First-principles data

HfMnBr₆ (P3̄1c) by r²SCAN+U+rVV10 -> highest phonon frequency 239 cm-1, mean phonon frequency 117 cm-1, Debye temperature of the mean phonon frequency 224 K, widest phonon gap 23 cm-1, zero point energy 21.8 meV/atom, isochoric specific heat at 298 K 0.271 J/(g K)